DFT results

r²SCAN+rVV10 predicts that Sr3MgO [Pm-3m, no. 221] has a ΔEf of -1.2 eV per atom.

r2SCAN gives LaRh6Ge3Sb [P-6m2, no. 187] a B0 of 180 GPa.

r²SCAN+rVV10 predicts that Na4LiPa3Se8 [R-3m] has a Pa spin moment magnitude (with SOC) of 1.01 μB and a total spin moment (SOC included) of 3.78 μB per formula unit.

r²SCAN+rVV10 predicts that MgPtSe2 [Immm, no. 71] has a platinum 5d occupation number per atom of 8.8, a Pt 5d-band center vs. EF (occupied states) of -3.62 eV, a selenium 4p occupation number per atom of 4.6 and a Se 4p-band center vs. EF (occupied states) of -3.19 eV.

r2SCAN predicts that Ca2Au3Bi [P6/mmm] has a DOS at EF of 0.47 per eV per atom.

r²SCAN+rVV10 predicts that C7H8O2S2 [P2_1/c, no. 14] has an energy above the convex hull of 240 meV per atom, a cohesive energy per atom of 4.61 eV per atom and a crystal density of 1.69 g/cc.

r2SCAN gives SrNi2Sn [P63/mmc] a DOS at EF of 0.58 per eV per atom.

r2SCAN gives CoIr [Pmmn] a L* of 86, an a* of -1, a colour coordinate b* of 1 and a C*ab of 2.

r2SCAN predicts that KIn(SO4)2 [C2/m] has a r2SCAN-calculated gap in the absence of spin-orbit effects of 4.81 eV.

r2SCAN gives Zr5Si2As2 [Cmce] a ρλ along the worst axis of 56.1 ×10⁻¹⁶ Ω m².

r2SCAN gives LaRhH4 [Immm, no. 71] a lanthanum 5d occupation number per atom of 1.7, a DOS-weighted average of E − E_VBM over occupied La 5d states of -2.91 eV, a lanthanum 4f occupation number per atom of 0.2, a DOS-weighted average of E − E_VBM over occupied La 4f states of -1.66 eV, a rhodium 4d occupation number per atom of 8.3 and a DOS-weighted average of E − E_VBM over occupied Rh 4d states of -1.73 eV.

r2SCAN predicts that Cu3AuS2 [R-3m, no. 166] has a copper 3d occupation number per atom of 9.7, a DOS-weighted average of E − E_VBM over occupied Cu 3d states of -1.49 eV, a gold 5d occupation number per atom of 9.6, a DOS-weighted average of E − E_VBM over occupied Au 5d states of -3.10 eV, a sulfur 3p occupation number per atom of 4.9 and a DOS-weighted average of E − E_VBM over occupied S 3p states of -4.05 eV.

r2SCAN gives Mg3Ag7In2 [I4/mmm] an average net Bader charge per Mg atom of 1.58 e, an average net Bader charge per Ag atom of -0.69 e and an average net Bader charge per In atom of 0.05 e.

r²SCAN+U gives RbBaMnO4 [Pnma, no. 62] an energy above the convex hull of 0.0 meV per atom and a crystal density of 4.74 g/cc.

r²SCAN+rVV10 predicts that Ba2AgAu3Bi4 [P-4m2, no. 115] has a Fermi-level density of states g(EF) in the presence of SOC of 0.33 per eV per atom.

HSE06 predicts that La5Pt2O12 [C2/m, no. 12] has a calculated Eg^dir of 0.66 eV.